Simulation summary

A two-dimensional crystal of Te4 Ti1 Zr1 (both in-plane lattice constants changed by +2.4%) was studied in DFT-HSE06, where its work function equals 4.83 eV. A two-dimensional crystal of Mo1 Re1 S4 was studied in DFT-PBEsol, where its work function equals 4.48 eV. A sheet of PbGeSe2Te (on the lattice of PbSnSe2Te) was studied in DFT-HSE06 (remark: doubtful: this k-mesh is coarse for a metal), where its work function equals 5.97 eV. A two-dimensional crystal of Ag1 Ga1 S1 Se1 was studied in DFT (LDA) (remark: doubtful), where its work function equals 5.50 eV. Within DFT (LDA), a two-dimensional crystal of O2 V1 is found to have a work function of 8.06 eV. A two-dimensional crystal of I2 La2 Te1 was studied in DFT-r2SCAN, where its work function equals 3.72 eV. A sheet of FeI2 (-1% uniaxial strain along a shortest lattice vector) was studied in DFT-PBEsol, where its work function equals 4.85 eV. A two-dimensional crystal of Ge1 Sb2 Se4 (in-plane uniaxial ε = +2%, ⊥ shortest lattice translation) was studied in DFT (LDA) (remark: doubtful), where its work function equals 4.94 eV. Within DFT-PBEsol, a two-dimensional crystal of Hf1 S2 Se2 Sn1 (in-plane uniaxial ε = +2%, ⊥ shortest lattice translation, other dimensions kept constant) (remark: doubtful) is found to have a work function of 5.94 eV. Within DFT-PBEsol, a two-dimensional crystal of Se2 Ta1 is found to have a work function of 5.43 eV. A two-dimensional crystal of Cr1 Sn2 Te6 W1 was studied in DFT-PBEsol, where its work function equals 4.54 eV. Within DFT-PBEsol, a two-dimensional crystal of Hf2 S4 Se3 Te1 Ti2 (uniaxial Δa/a_0 = -0.75%, with a the shortest lattice vector) (remark: doubtful) is found to have a work function of 5.36 eV. A sheet of Nb2Se3S (+0.75% biaxial strain in its plane) was studied in DFT-PBEsol, where its work function equals 5.72 eV. Within DFT (LDA), a two-dimensional crystal of Cl2 Co1 (both in-plane lattice constants changed by +3.6%) is found to have a work function of 6.17 eV. A sheet of ZrSnS2Se2 (+2% biaxial strain in its plane) was studied in DFT (LDA), where its work function equals 6.47 eV. Within DFT-PBE, a sheet of Hf2Sn2TeS3Se4 (-1% biaxial strain in its plane) is found to have a work function of 5.79 eV.